DFT results

diamond (Fd-3m) with Al on 0.781% of the C sites (1.4×10²¹ cm⁻³), periodic array of neutral dopants, at the undoped r2SCAN lattice, no spin-orbit coupling by LAK on r2SCAN geometries (remark: not checked against measurements) → calculated host Eg without dopants 4.749 eV
SrTiO3 in the cubic Pm-3m structure with 12.5% of the Ti atoms replaced by Zr (2.1×10²¹ cm⁻³), periodic neutral impurities, r2SCAN lattice of the undoped host, spin-orbit coupling neglected by LAK on r2SCAN geometries (remark: not checked against measurements) → calculated host Eg without dopants 2.488 eV
2H-MoS2 (space group P63/mmc) with Se replacing 1% of the S atoms (3.7×10²⁰ cm⁻³), bulk layered compound, periodic impurities in the neutral charge state, lattice vectors from r2SCAN+rVV10 before doping, SOC off by r2SCAN on r2SCAN+rVV10 geometries (remark: not checked against measurements) → calculated host Eg without dopants 1.030 eV, calculated eigenvalue gap between occupied and empty bands of the doped system on the k-mesh used 1.026 eV
InGaZnO4 (R3m) with Sb on 25% of the Zn sites (3.1×10²¹ cm⁻³), crystal with Ga and Zn in separate layers, periodic array of neutral dopants, at the undoped r2SCAN lattice, site symmetry 1, no spin-orbit coupling by HSE06 on r2SCAN geometries (remark: not checked against measurements) → calculated host Eg without dopants 2.996 eV